Calculations on δ-Al3Ni2 ([0001] axis strained uniaxially by +1.6%) with SevenNet-l3i5 (machine-learned potential) yield a strain energy Es of 2.250 meV per atom and a uniaxial stress (+ tensile, − compressive) of 3.227 GPa.
Calculations on Y2O2Te (space group I4/mmm) (-1% biaxial strain in the (001) plane) with CHGNet 0.3.0+D3(BJ) (machine-learned potential) yield a strain energy Es of 1.979 meV per atom and a mean in-plane stress (negative in compression) of -1.683 GPa.